Computed values

* Rb3TeF (space group Pm-3m): WC calculated band gap 2.1 eV
* Pb4Mg3Se2Te5 (space group R3m): revPBE0 calculated band gap 1.8 eV
* Na3Ta2BiO9 (space group P-3m1): r²SCAN calculated band gap 2.4 eV
* MgAg3 (space group I4/mmm): LDA calculated band gap 0.0 eV
* RbMg4Sb3 (space group P4/mmm), at 8 GPa: HSE06 calculated band gap 0.7 eV
* ordered ZnS0.5Te0.5 (space group P3m1), +2.4% (11-20) biaxial strain: LDA calculated band gap 0.0 eV; vs experimental value: unstrained ZnS0.5Te0.5 (alloy): band gap = 2.36 eV
* MgGaAlSeSTe2 (space group P1), +0.5% biaxial strain in the (010) plane: HSE06 calculated band gap 2.6 eV
* ordered W0.5Mo0.5Si0.5Ge1.5 (space group Cm), +0.5% [100] uniaxial strain: HSEsol calculated band gap 0.0 eV